Computed values

Calculations on a N antisite on the Si site (NSi) in β-Si3N4 (charge -1, atom: N with 2 N at 1.34 to 1.37 Å, part of the defect) with r2SCAN yield a Bader charge of N (ground state) of 0.04 e.